Computed values

Within r²SCAN+rVV10, a single Al adatom at a B step (with a triangular microfacet), with Ta in every second site of its edge, of Al(111) (remark: this method missed its lab check on metal adatoms; the added element's arrangement is assumed; one such structure, met by chance) is found to have an adsorption energy relative to the gas-phase atom after incorporation into or restructuring of the surface of -3.957 eV.